We ran r2SCAN+SOC on V2GaB (No. 194) (on the lattice of V2GaC) and found that its calculated Eg is 0.00 eV.
When Co3Al4 (No. 139) is calculated with PBEsol+SOC, the density of electronic states g(E) within roughly 0.2 eV on either side of the Fermi level is 0.673 states/eV per atom, the largest local magnetic moment (spin contribution) is 0.950 μB and the maximum magnitude of the site-projected orbital moment is 0.043 μB.